Simulation summary

crystal & space group & system & method & remark & result \\
\hline
aqueous reaction Si(OH)$_3$-NH$_2$ + HF$_2$⁻ (Si–N scission, SiN_x cluster model) & - & 1 M etchant, 4 more waters treated explicitly, associative channel & ωB97M-V/C-PCM//B3LYP-D4 & this method missed its lab check; the change with temperature is unreliable; ωB97M-V's Si-N barriers are far below those from measured etch rates & common logarithm of the transition-state theory (TST) rate per bond per second in 1 molar etchant at 80 °C 7.0 \\
cubic Y2O3 & Ia-3 & Zr on Y's site next to a vacancy of O, in its lowest form at each charge & hybrid DFT (HSE06) & not checked against measurements & trap level E$_t$ − E$_v$ (+1/0) 4.97 eV; pressure dependence of the (+1/0) level above E$_V$, d(E$_T$ − E$_V$)/dP 16 meV/GPa; pressure dependence of the (+1/0) level depth below E$_C$, d(E$_C$ − E$_T$)/dP 13 meV/GPa \\
Sn_Ru in a-Ru$_{70}$Ta$_{30}$ & - & averaged over sites & DFT (r2SCAN) & not checked against measurements; a learned potential made the glass; other atoms move most in some hops; sites were chosen for an easy hop of the host's atom & migration energy for exchange with a neighbouring Ru vacancy 0.21 eV \\
bare NiAl(110) surface & - & ordered monolayer of the phosphonic acid C10H6F17O3P (R-PO(OH)2 → RPO3* + H2, R = 1H,1H,2H,2H-perfluorodecyl) & r2SCAN+rVV10 on rev-vdW-DF2 geometries & not checked against measurements; a small difference, which magnifies errors & ΔE$_{rxn}$ per additional molecule for a coverage change from 2.47 to 2.89 nm⁻² (exothermic if negative) -3.2 eV; ΔE$_{rxn}$ per additional molecule for a coverage change from 2.89 to 3.46 nm⁻² (exothermic if negative) -3.1 eV \\